Formula & Space group & Theory & Result \\
\hline
Ag1 Cu1 Hg1 Se2 Sn1 Te2 & C2 & PBEsol & bulk modulus B0 52 GPa \\
Ba2 H7 Tc1 & Cm & PBEsol & average volume per atom 14 Å³/atom \\